Simulation summary

When FeO (space group #129) is calculated with DFT (PBE), the density is 6.07 g/cm³, the energy above competing phases is 237 meV/atom, the cohesive energy is 4.88 eV/atom and the states at Fermi level is 0.49 per eV per atom. Experiment gives FeO (Fm-3m) a density of 5.75 g/cm³ and a cohesive energy of 4.84 eV per atom.
When Ge3Sm2Zn6 (space group #189) is calculated with r2SCAN meta-GGA, the density is 7.55 g/cm³, the energy above competing phases is -8 meV/atom and the states at Fermi level is 0.13 per eV per atom.
When F6MnPt (space group #148) is calculated with DFT (PBE), the density is 5.16 g/cm³, the energy above competing phases is 20 meV/atom and the cohesive energy is 3.84 eV/atom. When F6MnPt (R-3) is measured, the density is 5.64 g/cm³ (LiSbF6 type, powder).
We ran r²SCAN+U on GdLiO8W2 (space group #13) and found that its density is 7.77 g/cm³ and its energy above competing phases is -18 meV/atom.
We ran r2SCAN meta-GGA on F3OV (space group #82) and found that its density is 3.09 g/cm³ and its cohesive energy is 4.89 eV/atom. When F3OV (phase not stated) is measured, the density is 2.459 g/cm³ (293 K, pycnometry).
We ran r²SCAN+U on AgFe2OF5 (space group Pmma) and found that its density is 4.62 g/cm³.
We ran r²SCAN+D4 on B2ClH5 (space group #11) and found that its density is 1.11 g/cm³.
We ran r²SCAN+rVV10 on Ba2P2Sr2Te (space group #166) and found that its density is 4.14 g/cm³, its energy above competing phases is 4 meV/atom and its cohesive energy is 4.07 eV/atom.
When arsenopyrite-type AsFeSe is calculated with r2SCAN meta-GGA, the density is 7.40 g/cm³ and the cohesive energy is 3.56 eV/atom. In experiments on it, the density is 7.24 g/cm³ (arsenopyrite type, 298 K, X-ray density).
When AuKTl2 (space group #194) (no spin) is calculated with r2SCAN meta-GGA, the density is 8.90 g/cm³, the cohesive energy is 2.27 eV/atom and the states at Fermi level is 0.49 per eV per atom.
When EuO7RbV2 (space group #146) is calculated with r2SCAN meta-GGA, the density is 3.63 g/cm³, the energy above competing phases is 42 meV/atom and the cohesive energy is 5.66 eV/atom.
We ran DFT (PBE) on TiCoGa (space group P-62m) and found that its density is 7.16 g/cm³, its energy above competing phases is -1 meV/atom, its cohesive energy is 4.81 eV/atom and its states at Fermi level is 0.38 per eV per atom.
When AlNaO4V (space group #36) is calculated with DFT (PBEsol), the density is 4.17 g/cm³.
We ran r²SCAN+rVV10 on Cs2TlSrBr5 (space group P21/m) and found that its density is 4.61 g/cm³, its energy above competing phases is 56 meV/atom and its cohesive energy is 3.37 eV/atom.
We ran r²SCAN+U on PbNi2F6 (space group P-31m) and found that its density is 5.71 g/cm³.
We ran r2SCAN meta-GGA on AuCsF3 (space group #139) and found that its density is 6.25 g/cm³, its energy above competing phases is 40 meV/atom and its cohesive energy is 3.26 eV/atom.